Simulation summary

Crystal; System; Method; Remark; Result
oxidative addition IrH(PF3)3(g) + NH3(g) → IrH2(NH2)(PF3)3(g); -; PW6B95-D3(BJ)//ωB97X-D3(BJ); "the same calculation in ωB97M-V missed its lab check on activation energies; a lower saddle may exist; strong spin-orbit coupling is left out"; activation enthalpy at 298 K relative to the separated reactants on the triplet surface 301.3 kJ mol⁻¹
gas-phase ligand exchange via proton transfer TaBr5 + CH3CH(CH3)OH → Ta(CH3CH(CH3)O)Br4 + HBr; -; ωB97M-V//ωB97X-D3(BJ); this method missed its lab check on activation energies; H(TS) − H(separated reactants) at 298 K on the singlet (S = 0) surface -21.1 kJ mol⁻¹
WO(CH3O)3Cl + CH3OH → WO(CH3O)4 + HCl (gas-phase protonolysis); -; PBE0-D3(BJ)//ωB97X-D3(BJ); "the same calculation in ωB97M-V missed its lab check on activation energies; the saddle lies below the separated products"; H(TS) − H(separated reactants) at 298 K on the singlet (S = 0) surface -3.2 kJ mol⁻¹
gas-phase silylation Hf(N(CH3)2)3Cp + Si2H6 → Hf(N(CH3)2)2(SiH3)Cp + SiH3N(CH3)2; -; r2SCAN-D4//ωB97X-D3(BJ); not checked against measurements; H(TS) − H(separated reactants) at 298 K on the singlet (S = 0) surface 81.6 kJ mol⁻¹
gas-phase ligand exchange between RuCl4 and SiH2I2 to form RuCl3I and SiH2ClI; -; r2SCAN-D4//ωB97X-D3(BJ); "not checked against measurements; a ground state's spin is unsure; part of the path wasn't followed, so the barrier may be higher"; H(TS) − H(separated reactants) at 298 K on the singlet (S = 0) surface 52.8 kJ mol⁻¹
gas-phase silylation reaction SnCl2 + SiHCl3 → Sn(SiCl3)Cl + HCl; -; PBE0-D3(BJ)//ωB97X-D3(BJ); "not checked against measurements; the saddle lies below the separated products"; H(TS) − H(separated reactants) at 298 K on the singlet (S = 0) surface 111.3 kJ mol⁻¹
gas-phase addition of H2O to copper mono(acetylacetonate) affording CuH(acac)(OH); acac: acetylacetonate; ωB97M-V//ωB97X-D3(BJ); this method missed its lab check on activation energies; H(TS) − H(separated reactants) at 298 K on the singlet (S = 0) surface 109.0 kJ mol⁻¹
the gas-phase oxidative addition Rh(Me-amd)(CO)2 + PH3 → RhH(Me-amd)(PH2)(CO)2; Me-amd: N,N'-dimethylacetamidinate; ωB97M-V//ωB97X-D3(BJ); this method missed its lab check on activation energies; H(TS) − H(separated reactants) at 298 K on the singlet (S = 0) surface 64.1 kJ mol⁻¹
gas-phase reaction MoH2Cp2 + SiH(OSiH3)3 → MoH(Si(OSiH3)3)Cp2 + H2; "second reactant: a molecular model of a hydride; surface modeled: silica"; PW6B95-D3(BJ)//ωB97X-D3(BJ); not checked against measurements; H(TS) − H(separated reactants) at 298 K on the singlet (S = 0) surface 162.1 kJ mol⁻¹
the gas-phase protolysis Rh(NH2)2F4 + NH3 → Rh(NH2)3F3 + HF; -; ωB97M-V//ωB97X-D3(BJ); "this method missed its lab check on activation energies; spin-contaminated; part of the path wasn't followed, so the barrier may be higher"; ΔH‡(298 K) relative to separated reactants on the doublet surface 109.1 kJ mol⁻¹
gas-phase ligand exchange between Ti(CH3)Cl3 and SiH2I2 to form Ti(CH3)Cl2I and SiH2ClI; -; PW6B95-D3(BJ)//ωB97X-D3(BJ); not checked against measurements; H(TS) − H(separated reactants) at 298 K on the singlet (S = 0) surface 81.5 kJ mol⁻¹
the gas-phase abstraction Rh(EtCp)(chd) + H → Rh(cyclo[CH2CHCHCHCHCH])(EtCp) + H2; chd: 1,3-cyclohexadiene; ωB97M-V//ωB97X-D3(BJ); this method missed its lab check on activation energies; ΔH‡(298 K) relative to separated reactants on the doublet surface 11.1 kJ mol⁻¹
gas-phase reaction CF2C(OH)CHC(CF3)OH → CF2CCHC(CF3)O + H2O; -; ωB97M-V//PBE0-D3(BJ); this method missed its lab check on main-group barriers; one-step enthalpy of activation, 298 K 184.3 kJ mol⁻¹
gas-phase ligand exchange Cu(dmap)2 + Al(CH3)2Cl → Cu(dmap)Cl + Al(dmap)(CH3)2; dmap: 1-dimethylamino-2-propoxide; PW6B95-D3(BJ)//ωB97X-D3(BJ); "not checked against measurements; the saddle lies below the separated products"; ΔH‡(298 K) relative to separated reactants on the doublet surface -108.6 kJ mol⁻¹
gas-phase abstraction Ru(cymene)(chd) + OH → Ru(cyclo[C(CH(CH2)(CH3))CHCHC(CH3)CHCH])(chd) + H2O; chd: 1,3-cyclohexadiene, cymene: p-cymene; PBE0-D3(BJ)//ωB97X-D3(BJ); the same calculation in ωB97M-V missed its lab check on activation energies; ΔH‡(298 K) relative to separated reactants on the doublet surface -18.5 kJ mol⁻¹
Sn(CH3)F3 + HF → SnF4 + CH4 (gas-phase protonolysis); -; ωB97M-V//ωB97X-D3(BJ); this method missed its lab check on activation energies; H(TS) − H(separated reactants) at 298 K on the singlet (S = 0) surface 117.5 kJ mol⁻¹